First-principles data

When the reaction SiH4* → SiH3* + H* on Si-terminated PtSi(011) (axes b < a < c) precovered with 10.1 F per nm² (A = 1.58 nm²) is calculated with optB88-vdW//rev-vdW-DF2 (remark: the same calculation in rev-vdW-DF2 missed its lab check on clean surfaces' barriers; the layer has a lower arrangement that the search missed; the surface itself rearranges; counts from the reactant's rearranged layer; the top may be too high, as its layer is in a higher form than the reactant's; may include a further rebuilding of the surface; the barrier may be too low, as DFT didn't follow the whole path; it binds differently on the clean surface), the transition-state energy relative to that on the clean surface, both referenced to the gas phase is 0.59 eV.

When HCOOH(ads) → COOH(ads) + H(ads) on Rh(111) with 1.3 nm⁻² of preadsorbed hexafluoroacetylacetonate (1.57 nm² cell, hfac: hexafluoroacetylacetonate) is calculated with r2SCAN+rVV10//rev-vdW-DF2 (remark: the same calculation in rev-vdW-DF2 missed its lab check on clean surfaces' barriers; the slab's lower magnetic state isn't used; the clean surface's value is doubtful; the clean surface's cell may differ in width), the transition-state energy relative to that on the clean surface, both referenced to the gas phase is -0.15 eV.